Simulation summary

formula; space group; functional; site moments (Ni) [μB]
orthorhombic NiCo₅Hf₆; Immm; r2SCAN; -0.46